First-principles data

SOGGA gives Mg2ScWO6 [R3] (R3 atomic arrangement with 12% mixed pairs) (remark: doubtful: it includes the strain energy of another functional's geometry) an energy difference ΔE with respect to the R3 arrangement having 100% dissimilar-atom pairs of 157.8 meV per atom.